DFT results

Bi2Sb4SeTe8 (No. 156), neutral Cu interstitial (Cu(i)), 45-atom cell by DFT (LDA) -> calculated ε(lowest unoccupied) − ε(highest occupied) 0.000 eV